Simulation summary

According to r²SCAN+rVV10, the reaction Mo(MeCp)(CO)2(NO) → Mo(MeCp)(CO)(NO)* + CO* (Mo(MeCp)(CO)2(NO) = dicarbonyl(methylcyclopentadienyl)(nitrosyl)molybdenum) on clean TiN (100) facet (1.16 nm² cell) (remark: this method missed its lab check on barriers) has a barrier height measured from the adsorbed state of 1.31 eV and an energy of the transition state with respect to the separated reactants of -1.64 eV.
According to transition-state theory on optB88-vdW//r²SCAN+rVV10, the reaction OH* + MeSH → SMe* + H2O (MeSH = methanethiol) on amorphous Al₂O₃ film surface with an areal OH density of 7.2/nm² (1.11 nm² cell, gas at 10 Pa) (remark: r2SCAN+rVV10 missed its lab check on sticking probabilities; no saddle was found; one patch of a glass that a learned potential made; the slab has a lower form) has a log10 of the reaction probability per impingement at T = 250 °C of -9.3.
According to r²SCAN+rVV10, the etch step (*Si)2SiF2 + F2(g) → (*Si)SiF3 + *SiF (F2 breaking the Si-Si back bond; once the site has reacted with 1 HF) on Si(100)-(2×1) passivated with one H per dimer atom (two per dimer) (1.18 nm² cell) (remark: not checked against measurements) has a ΔE_rxn (separated reactants → product) of -7.90 eV.
According to transition-state theory on rev-vdW-DF2//r²SCAN+rVV10 (no better than guessing on published processes), the initial uptake of bis(cyclopentadienyl)ruthenium after the inhibitor 3-hexyne (100 Pa; a full layer wherever it stays) on bare TiN(100) compared with a-Si₃N₄ terminated by 4.3 NH₂ and 4.3 NH groups per nm² (precursor at 10 Pa) (remark: this method missed its lab check on sticking probabilities; first steps on ideal surfaces, not a film's selectivity; one patch of a glass that a learned potential made; the slab has a lower form; this approach missed its lab check on selectivity; uptake on TiN(100) is rough) has a log₁₀ of the uptake selectivity ratio, TiN(100) over Si₃N₄, at 350 °C of -4.5.